Simulation summary

monolayer GaS supported on a monolayer of polar α-phase In₂Se₃ (2×2 on √3×√3 cells, rotated by 30°, the polar layer strained to fit, as the polar layer's dipole switches from away from GaS to toward it) was studied in r2SCAN+rVV10 (remark: not checked against measurements), where its change in total energy per unit area equals 0.48 meV/Å², its change in the electrostatic potential step ΔV (vacuum above minus vacuum below) equals 2.555 V, its CBO change (GaS minus polar layer) equals -1.275 eV and its change in the site-averaged electrostatic potential difference (GaS minus polar layer) equals 1.252 V. Within r2SCAN+rVV10, monolayer GaS on a polar monolayer of CuInP2S6 (√3×√3 on 1×1 cells, rotated by 30°, the polar layer strained to fit, as the polar layer's dipole switches from away from GaS to toward it) (remark: not checked against measurements) is found to have a change in total energy per unit area of -1.73 meV/Å², a change in the electrostatic potential step ΔV (vacuum above minus vacuum below) of 1.061 V, a CBO change (GaS minus polar layer) of -0.656 eV and a change in the site-averaged electrostatic potential difference (GaS minus polar layer) of 0.577 V. the WSe₂/Ga₂Se₃ heterobilayer with polar α-In₂Se₃-type Ga₂Se₃ (2×2 on √3×√3 cells, rotated by 30°, the polar layer strained to fit, as the polar layer's dipole switches from away from WSe2 to toward it) was studied in optB86b-vdW (remark: not checked against measurements), where its change in total energy per unit area equals 1.08 meV/Å², its Δ[E_VBM(WSe₂) − E_VBM(polar layer)] equals -0.980 eV and its change in the site-averaged electrostatic potential difference (WSe₂ minus polar layer) equals 0.966 V. a vertical stack of monolayer PtSe₂ (top) and polar monolayer CuInP₂Se₆ (bottom) (√3×√3 on 1×1 cells, rotated by 30°, the polar layer strained to fit, as the polar layer's dipole switches from away from PtSe2 to toward it) was studied in optB86b-vdW (remark: not checked against measurements), where its change in total energy per unit area equals -0.63 meV/Å², its change in the electrostatic potential step ΔV (vacuum above minus vacuum below) equals 0.551 V, its Δ[E_VBM(PtSe₂) − E_VBM(polar layer)] equals -0.283 eV and its change in the site-averaged electrostatic potential difference (PtSe₂ minus polar layer) equals 0.235 V.